Simulation summary

ordered CsI₀.₅Br₀.₅ (space group Pmmm), 3 + 3 superlattice; GGA-PBEsol; mean bond length at the Br site for 8-fold coordination: 3.749 Å
ordered In₀.₅Ga₀.₅S, sheet, two layers, parallel, S over a hollow; SCAN (remark: doubtful); ionization potential (IP): 5.87 eV
ScInO3 (space group P3m1), 1 + 1 superlattice; MACE-MPA-0 (machine-learned potential); cell volume per atom: 12.2 Å³/atom
LiBiTiSnO₆ (space group R3), 1 + 1 superlattice; RPBE+U; calculated band gap: 2.58 eV
CoPtNi₂Cu₂ (space group P3m1), 2 + 2 superlattice; PET-OMat-S (machine-learned potential); ΔE_f: 0.04 eV atom⁻¹
Sr₄As₂O (space group I4/mmm); r2SCAN meta-GGA; calculated band gap: 1.54 eV
InS, sheet, two layers, turned 180°, S over S; PBE+rVV10L; electron affinity χ: 4.74 eV
In2Ga2AsSb3 (space group Pmm2); GGA-PBE; cell volume per atom: 31.5 Å³/atom